Crystal & Space group & Case & Functional & Lowest optical phonon at the zone centre (negative if imaginary) [cm⁻¹] \\
\hline
V8SiGe3 & P422 & lattice parameters set to Mo8SiGe3 values & MACE-MPA-0 (machine-learned potential) & 80.35 \\